* ZrO2 [C2/m]: DFT-r2SCAN mass density 4.59 g/cm³, energy relative to the most stable decomposition products 91 meV atom⁻¹, energy of cohesion 7.44 eV per atom [lab value: ZrO2 (monoclinic, P21/c): cohesive energy 7.63 eV per atom (atomization enthalpy at 298 K, thermochemical cycle); ZrO2 (phase not stated): density 6.1 g/cm³ (ceramic, hot isostatically pressed)]
* AlAgSiS$_4$ [#82]: DFT-PBE mass density 3.05 g/cm³, energy relative to the most stable decomposition products 19 meV atom⁻¹, energy of cohesion 3.96 eV per atom
* IrBiLaO$_6$ [#2]: DFT-r2SCAN mass density 8.16 g/cm³, energy of cohesion 5.13 eV per atom
* YNa$_3$Br$_6$ [#146]: DFT-PBE mass density 3.29 g/cm³, energy relative to the most stable decomposition products 3 meV atom⁻¹, energy of cohesion 3.29 eV per atom